Simulation summary

Crystal & Symmetry & System & Functional & Effective mass of electrons [m_e] \\
\hline
WTiO5 & #25 & cell parameters taken from SnWO5 & GGA-PBE & 0.57 \\
ZrHfSn2O6 & #160 & - & AM05 & 0.41 \\